First-principles data

one HF molecule on free-standing graphene with a trivacancy was studied in r²SCAN+rVV10 (remark: r2SCAN+rVV10 missed its lab check on the few such cases measured; bonds of the sheet break open; one such state, which may not be the lowest), where its dissociative chemisorption energy relative to the free gas molecule equals -2.20 eV. Within rev-vdW-DF2 on r²SCAN+rVV10 geometries, one H2S molecule on free-standing monolayer h-BN with a ten-atom hole (two fused rings) whose 8 rim atoms each carry one H (the relaxed defect's two sides differ, and one is called the upper) (remark: r2SCAN+rVV10 missed its lab check on the few such cases measured; partly strain, at r2SCAN+rVV10's lattice constant) is found to have a permeation TS energy (gas-phase reference) of 0.188 eV and a translocation barrier from the upper-side physisorption well of 0.44 eV. one H2 molecule on free-standing monolayer 1H-MoS2 with a vacancy of one Mo and three of its S neighbours (cut from the upper face) was studied in rev-vdW-DF2 on r²SCAN+rVV10 geometries (remark: r2SCAN+rVV10 missed its lab check on the few such cases measured; the defect has reconstructed, with an atom moved to another site; one such state, which may not be the lowest), where its energy of the chemisorbed state relative to the free gas molecule equals 0.235 eV.